First-principles data

r2SCAN on HSE06 geometries run on cubic diamond (carbon), substitutional F, charge 0, spin 3/2, about C3v symmetry, nucleus: C with 4 C at 1.53 to 1.55 Å, 2.31 Å from the atom with the most spin, mean of 3 alike (remark: a state with opposed spins is lower; not HSE06's ground state; in a test radical the isotropic part was over 25% off the all-electron value) finished: ¹³C isotropic hyperfine parameter a_iso = 18.4 MHz, ¹³C anisotropic hyperfine parameter b (A∥ = a + 2b) = 1.93 MHz
DD-PBE0 on HSE06 geometries run on 4H-SiC (P63mc), Mn on Si's site, 4H polytype, charge 0, spin 3/2, on the hexagonal site of Si, about C3v symmetry, nucleus: C with 3 Si at 1.84 to 1.85 Å and 1 Mn at 2.00 Å, 2.0 Å from the atom with the most spin (remark: may be spin-contaminated) finished: ¹³C isotropic hyperfine parameter a_iso = 1.46 MHz, ¹³C anisotropic hyperfine parameter b (A∥ = a + 2b) = 3.05 MHz, local spin population from Voronoi analysis = 0.066 electrons